Calculated properties

1. Ru2Si/Si(111), with segregated Sc: r2SCAN interface energy -0.45 J/m²
2. Sc3Si5/GaAs(001): r2SCAN interface energy 0.33 J/m²